## Si(100)-(2×1):Cl with one Cl per dimer atom, reaction Cl* + GeH4 → H* + GeH3Cl, 1.18 nm² cell
r2SCAN+rVV10 results
r(H–Si) for the bond formed, product structure: 1.49 angstrom

## otherwise uncovered silicon (001) surface with 2×1 periodicity, reaction SiH2Cl* → SiHCl* + H* (decomposition of an adsorbed fragment; the group's H moves to a surface Si atom that is three or more bonds from its site, and its Si atom bonds to a surface Si atom that is two bonds from its site) at the two atoms of one dimer (Si-SiH2Cl and Ge-Cl), 2.36 nm² cell
r2SCAN+rVV10 results
remark: a bare dimer is flat rather than buckled in some state
d_H-Si (new bond, final state): 1.49 angstrom
Si-Si bond length of the newly formed bond in the product: 2.42 angstrom

## Cl-terminated Si(001)-(2×1) with one subsurface P atom directly below the reaction site, reaction GeH4(g) + Cl* → H* + GeH3Cl(g) (exchange with a surface group; the two bonds swap partners) at a surface Si atom, 2.36 nm² cell
r2SCAN+rVV10 results
d_H-Si (new bond, final state): 1.49 angstrom

## otherwise clean 2×1-reconstructed Si(001) with one C atom at the closest like top site that shares no bond with the site, reaction SiH2Cl* → SiHCl* + H* (decomposition of an adsorbed fragment; the group's H moves to a surface Si atom that is three or more bonds from its site, and its Si atom bonds to a surface C atom that is two bonds from its site) at the two atoms of one dimer (Si-SiH2Cl and Si-Cl), 2.36 nm² cell
r2SCAN+rVV10 results
remark: the reference surface relaxed to a lower form
d_H-Si (new bond, final state): 1.49 angstrom
d_Si-C (new bond, final state): 1.92 angstrom